- MgPbF₆ [R-3, #148], point defect In(Pb), substitution level 1/4: MACE-MPA-0 (machine-learned potential) substitution energy -0.2 eV
- PdNi₅ [P-3m1, #164], (10-10) face, d_slab = 4.4 Å: vdW-DF2 density of states within about 0.2 eV of the Fermi level 1.773 states/eV per atom, spin polarisation near the Fermi level -81.48 %, largest spin moment on one atom 0.846 μB
- Li2MnSnSe4 [I-4]: PBEsol+DMFT largest lasting moment of a d shell in the paramagnet 4.792 μB, largest instantaneous moment of a d shell 4.814 μB
- Sr₄S₃ [R-3m, #166], (10-11) face, d_slab = 3.6 Å: r²SCAN surface energy 0.7 J/m2